{"compound": "zinc-blende GaAs", "space_group": "F-43m", "system": "O on As's site next to a vacancy of Ga, charge 0, spin 1, about Cs symmetry, nucleus: As with 4 Ga at 2.45 to 2.48 Å, 4.13 Å from the atom with the most spin, mean of 2 alike", "method": "r²SCAN on HSE06 geometries", "remark": "the isotropic part lacks core polarization; in a test radical the isotropic part was over 25% off the all-electron value", "⁷⁵As isotropic hyperfine coupling constant a_iso [MHz]": 14.9, "⁷⁵As anisotropic hyperfine constant b (A∥ = a + 2b) [MHz]": 7.60}